DFT results

α-cristobalite SiO2(101) with 4.9 single silanols per nm², surface O atom (bonded to Si, and to Si of the adsorbate; level with the adsorbate-free surface's top heavy atom) beside the adsorbed product of the step O-SiMe2(NMe2)* + N2H4 → O-SiMe2(NHNH2)* + HNMe2 (earlier: SiMe2(NMe2)2 binds at O-H and loses NMe2 as HNMe2), coverage 0.61 per nm² by r2SCAN on r2SCAN+rVV10 geometries (remark: the product may have lower forms) => ground-state QTAIM charge of O -1.64 e, atoms-in-molecules (AIM) charge on O with the core vacancy present and its charge counted -0.92 e
a-InGaZnO4 (cooling rate 3 K/ps), O atom (neighbours Zn at 1.92 Å (which has 4 O), Zn at 1.94 Å (4 O), Zn at 2.12 Å (4 O), In at 2.12 Å (5 O)), no defects, quench #4 by r2SCAN ΔSCF (remark: not checked against measurements; a learned potential made the glass) => EB(O 1s) − ⟨EB(O 1s, defect-free film)⟩ 0.19 eV